crystal, case, method, remark, result
the aqueous cleavage of the Al-N bond of Al(OH)2(H2O)-NHAl(OH)2(H2O) (a cluster model of AlN) by H2O2 (keeping its O-O bond), "3 further explicit waters, etchant at 1 mol/L, a path on which the metal first binds the new group", ωB97M-V/SMD//B3LYP-D4, "this method missed its lab check; includes the metal's uptake of water; the metal may hold too few waters; forms with a further bridge, which can be much lower, were left out", "ΔG(separated reactants → reactant complex) at 25 °C -12.7 kJ mol⁻¹; G(TS1) − ΣG(isolated reactants) at 25 °C (Al–O bond formation and 2 H transfers) 31.3 kJ mol⁻¹; ΔG(INT) relative to isolated reactants (bond unbroken, new metal-bound group other than H₂O, T = 25 °C) -2.2 kJ mol⁻¹; free-energy change from the separated reactants to the second transition state (Al–N bond scission accompanied by hydrogen transfer) at 25 °C 54.6 kJ mol⁻¹; relative free energy of the product complex (PC) at 25 °C, with the sum of the isolated reactants set to zero -46.6 kJ mol⁻¹"
"aqueous-phase oxidation of Si(OH)F-Si at its Si-Si bond (edge site, H-passivated Si10 cluster, (100) model) by H2O2 with NH3", "3 extra explicit H2O, preassociated etchant at 1 mol/L, multistep oxidation", ωB97M-V/C-PCM//B3LYP-D4, this method missed its lab check, "ΔG(separated reactants → reactant complex) at 25 °C 14.0 kJ mol⁻¹; activation free energy ΔG‡ from the isolated reactants to TS1 at 25 °C (H transfer with formation of the Si-O bond) 41.4 kJ mol⁻¹; ΔG(separated reactants → intermediate adduct) at 25 °C 5.9 kJ mol⁻¹; Gibbs free energy of TS2 (Si–O formation, Si–Si and O–O cleavage, H transfer) relative to the separated reactants at 25 °C 20.3 kJ mol⁻¹; relative free energy of the product complex (PC) at 25 °C, with the sum of the isolated reactants set to zero -511.9 kJ mol⁻¹"